Calculated properties

[r²SCAN+rVV10] OSG network (SiCOH) of composition Si₂₂C₂₂O₃₃H₆₆ with as many CH3 groups as silicon atoms, one CH4 molecule, bottleneck of one cell, centre to nearest atom in the undisturbed glass: 1.76 Å, closest contact: H–H 2.08 Å, transition state (remark: the glass is a bond-switching model; the gas only turns or shifts at the saddle; a lower path may be missing; the top is approximate, as no saddle converged): 7th highest guest harmonic frequency in the frozen-host approximation = 1340 1/cm, 8th highest guest harmonic frequency in the frozen-host approximation = 1320 1/cm, 9th highest guest harmonic frequency in the frozen-host approximation = 1310 1/cm, 10th highest guest harmonic frequency in the frozen-host approximation = 370 1/cm, 11th highest guest harmonic frequency in the frozen-host approximation = 320 1/cm, 12th highest guest harmonic frequency in the frozen-host approximation = 230 1/cm
[r²SCAN+rVV10] amorphous SiOCN with 11% H (modelled as Si40O40N18C10H14), one HF molecule, at one cell's bottleneck, in a ring of 12 Si, 1 C, 5 N and 6 O atoms, centred 2.33 Å from the nearest atom of the undisturbed glass, closest contact H to H 1.78 Å, at the transition state (remark: the glass is a bond-switching model; for the intact gas, which may also react with the glass; one of the path's saddles is unconfirmed, so the barrier may be too low): guest harm. vib. freq. (highest, glass fixed) = 3900 1/cm, harmonic vibrational frequency of the guest's 2nd highest mode with the glass atoms frozen = 420 1/cm, 3rd highest harmonic vibrational wavenumber of the guest in the rigid glass = 170 1/cm, 4th highest guest harmonic frequency in the frozen-host approximation = 90 1/cm, 5th highest guest harmonic frequency in the frozen-host approximation = 70 1/cm
[r²SCAN+rVV10] vitreous Si₂N₂O, one N2 molecule, at one cell's bottleneck, in a ring of 8 Si, 6 N and 2 O atoms, centred 1.54 Å from the nearest atom of the undisturbed glass, closest contact N to O 2.27 Å, at the transition state (remark: a learned potential made the glass; for the intact gas, which may also react with the glass): guest harm. vib. freq. (highest, glass fixed) = 2400 1/cm, harmonic vibrational frequency of the guest's 2nd highest mode with the glass atoms frozen = 480 1/cm, 3rd highest harmonic vibrational wavenumber of the guest in the rigid glass = 330 1/cm, 4th highest guest harmonic frequency in the frozen-host approximation = 260 1/cm, 5th highest guest harmonic frequency in the frozen-host approximation = 230 1/cm
[r²SCAN+rVV10] carbon-bridged OSG (SiCOH) with bridging CH₂:O = 1:3 (model Si₃₂C₁₆O₄₈H₃₂), one H2 molecule, bottleneck of one cell, centre to nearest atom in the undisturbed glass: 1.87 Å, closest contact: H–H 1.93 Å, transition state (remark: the glass is a bond-switching model): guest harm. vib. freq. (highest, glass fixed) = 4400 1/cm, harmonic vibrational frequency of the guest's 2nd highest mode with the glass atoms frozen = 510 1/cm, 3rd highest harmonic vibrational wavenumber of the guest in the rigid glass = 250 1/cm, 4th highest guest harmonic frequency in the frozen-host approximation = 220 1/cm, 5th highest guest harmonic frequency in the frozen-host approximation = 140 1/cm
[r²SCAN+rVV10] hydrogenated amorphous silicon nitride (SiN:H) with 20% H (modelled as Si44N62H26), one H2O molecule, at one cell's lowest site, centred 2.13 Å from the nearest atom of the undisturbed glass, closest contact H to N 1.90 Å, at rest (remark: the glass is a bond-switching model; for the intact gas, which may also react with the glass): guest harm. vib. freq. (highest, glass fixed) = 3760 1/cm, harmonic vibrational frequency of the guest's 2nd highest mode with the glass atoms frozen = 3360 1/cm, 3rd highest harmonic vibrational wavenumber of the guest in the rigid glass = 1640 1/cm, 4th highest guest harmonic frequency in the frozen-host approximation = 680 1/cm, 5th highest guest harmonic frequency in the frozen-host approximation = 500 1/cm, 6th highest guest harmonic frequency in the frozen-host approximation = 350 1/cm
[r²SCAN+rVV10] vitreous Al₂O₃, one He atom, saddle point at a single cell's diffusion bottleneck, in an Al6O6 ring, centered 1.7 Å from the closest atom of the guest-free glass, closest contact d(He–O) = 2.06 Å (remark: a learned potential made the glass): guest harm. vib. freq. (highest, glass fixed) = 740 1/cm, harmonic vibrational frequency of the guest's 2nd highest mode with the glass atoms frozen = 520 1/cm
[r²SCAN+rVV10] organosilicate glass (SiCOH) in porous form (methyl:Si = 2:3, cell formula Si₂₇C₁₈O₄₅H₅₄), one Kr atom, site of lowest insertion energy in one supercell, nearest atom of the unperturbed glass 3.15 Å from its center, tightest contact Kr–H 3.21 Å, thermal motion neglected (remark: the glass is a bond-switching model): guest harm. vib. freq. (highest, glass fixed) = 40 1/cm, harmonic vibrational frequency of the guest's 2nd highest mode with the glass atoms frozen = 40 1/cm
[r²SCAN+rVV10] hydrogenated amorphous silicon, with 10% H (modelled as H12Si108), one Ar atom, at one cell's bottleneck, in a ring of 11 Si atoms, centred 1.8 Å from the nearest atom of the undisturbed glass, closest contact Ar to H 2.40 Å, at the transition state (remark: a learned potential made the glass; bonds of the glass change): guest harm. vib. freq. (highest, glass fixed) = 240 1/cm, harmonic vibrational frequency of the guest's 2nd highest mode with the glass atoms frozen = 190 1/cm